Computed values

Q: What does MS-B86bl give for the (001) surface of Hf2CrN3 (I4/mmm) (6.6 Å film)?
A: The work function is 2.01 eV.

Q: What does vdW-DF give for a (10-11) thin film of Mg2LaAs2 (thickness ≈ 10 Å, indices referred to the ordered cell, P substituted for the outermost As)?
A: The work function is 3.99 eV.

Task: estimate the DFT (PBEsol) result for the (110) surface plane of HfTiMoPd (No. 99) (t_film = 4.6 Å).
Answer: work function 4.28 eV

Task: estimate the mBEEF result for a (10-11) thin film of VB2 (~8 Å thick).
Answer: work function 4.67 eV